Computed values

Compound; Case; Theory; Remark; Result
amorphous In-Ga-Zn oxide (In:Ga:Zn = 3:1:2); O atom (bonded to 3 In and 1 Zn at 1.93 to 2.21 Å), defect-free, quenched sample 3; LAK on r²SCAN geometries; "such values missed their lab check; a learned potential made the glass"; ¹⁷O quadrupole coupling constant (C_Q) 2.25 MHz
InGaZnO₄ in a low-density amorphous state at 5.24 g/cm³; "O atom (bonded to 2 In and 1 Ga; 2.89 Å from the defect) at an O vacancy holding one H (charge +1; as H on metal; the missing O was bonded to 2 In and 1 Ga; nearest metals In at 2.0 Å, Ga at 2.0 Å, In at 2.1 Å, Ga at 3.0 Å and In at 3.5 Å)"; HSE06 on r²SCAN geometries; "such values missed their lab check; a learned potential made the glass"; ¹⁷O quadrupole coupling constant (C_Q) 5.25 MHz
amorphous In-Ga-Zn oxide (In:Ga:Zn = 5:1:3); "O atom (bonded to 1 In, 1 Ga and 1 Zn; to 1 In, 1 Ga and 2 Zn without the defect; 2.89 Å from the defect) at an O vacancy (charge +2; the missing O was bonded to 2 In and 2 Zn; nearest metals Zn at 2.3 Å, In at 2.6 Å, Zn at 2.8 Å, In at 2.8 Å and Ga at 3.1 Å)"; r²SCAN; "such values missed their lab check; a learned potential made the glass; includes a lasting rearrangement of the glass"; "¹⁷O quadrupole coupling constant (C_Q) 4.60 MHz; EFG asymmetry parameter η 0.46"
amorphous In-Ga-Zn oxide (In:Ga:Zn = 4:2:3); "O atom (bonded to 3 In and 1 Zn; 3.93 Å from the defect) at interstitial H (charge +1; as a hydroxyl; nearest metals Ga at 2.4 Å, In at 2.7 Å, Ga at 2.8 Å, In at 2.8 Å and In at 2.8 Å)"; LAK on r²SCAN geometries; "such values missed their lab check; a learned potential made the glass"; ¹⁷O quadrupole coupling constant (C_Q) -1.95 MHz
amorphous mixed oxide of indium, gallium and zinc in the atomic proportions 2:1:1; O atom (bonded to 1 In, 1 Ga and 1 Zn at 1.90 to 2.05 Å), defect-free quenched configuration #3; r²SCAN with semicore states; "such values missed their lab check; a learned potential made the glass"; ¹⁷O quadrupole coupling constant (C_Q) 5.74 MHz
amorphous In-Ga oxide (In:Ga = 3:1); "O atom (bonded to 3 In and 1 Ga; 2.98 Å from the defect) at an O vacancy holding one H (charge +1; as H on metal; the missing O was bonded to 1 In and 2 Ga; nearest metals Ga at 1.7 Å, In at 2.2 Å, Ga at 2.4 Å, Ga at 2.7 Å and Ga at 3.5 Å)"; LAK on r²SCAN geometries; "such values missed their lab check; a learned potential made the glass"; ¹⁷O quadrupole coupling constant (C_Q) 2.97 MHz
amorphous mixed oxide of indium, gallium and zinc in the atomic proportions 1:3:2; "O atom (bonded to 2 Ga and 1 Zn; 2.69 Å from the defect) at an O vacancy (charge 0; the missing O was bonded to 1 In, 1 Ga and 1 Zn; nearest metals Zn at 1.7 Å, In at 2.0 Å, Ga at 2.6 Å, Zn at 3.2 Å and Ga at 3.6 Å)"; r²SCAN; "such values missed their lab check; a learned potential made the glass; the sign means little, as η is near 1"; "¹⁷O quadrupole coupling constant (C_Q) -5.95 MHz; EFG asymmetry parameter η 0.94"
amorphous indium zinc oxide with an atomic In:Zn ratio of 2:1; "O atom (bonded to 2 In and 2 Zn; 2.62 Å from the defect) at interstitial H (charge -1; as H on metal; nearest metals In at 1.9 Å, In at 1.9 Å, In at 3.0 Å, In at 3.1 Å and In at 3.4 Å)"; r²SCAN; "such values missed their lab check; a learned potential made the glass; the structure isn't a minimum in HSE06; usually not the lowest form at this charge"; "¹⁷O quadrupole coupling constant (C_Q) -2.69 MHz; EFG asymmetry parameter η 0.40"